{"formula": "wurtzite aluminium nitride", "case": "Hf–Hf complex (Hf(Al)–Hf(Al)), charge 0, spin 1, about Cs symmetry, nucleus: Al with 4 N at 1.88 to 1.91 Å, 3.04 Å from the atom with the most spin", "xc": "DD-PBE0 on HSE06 geometries", "remark": "the ground state is unsure", "quadrupole coupling eQVzz/h of ²⁷Al [MHz]": 2.96, "net spin on the atom (in its Voronoi cell) [electrons]": 0.086}
{"formula": "α-aluminum(III) oxide", "sg": "R-3c", "case": "Ru in an interstitial position, charge +3, spin 1/2, about C1 symmetry, nucleus: Al with 6 O at 1.85 to 1.99 Å, 3.37 Å from the atom with the most spin, the lower in isotropic coupling's size of 2 such", "xc": "r2SCAN on HSE06 geometries", "quadrupole coupling eQVzz/h of ²⁷Al [MHz]": 1.42, "net spin on the atom (in its Voronoi cell) [electrons]": 0.003}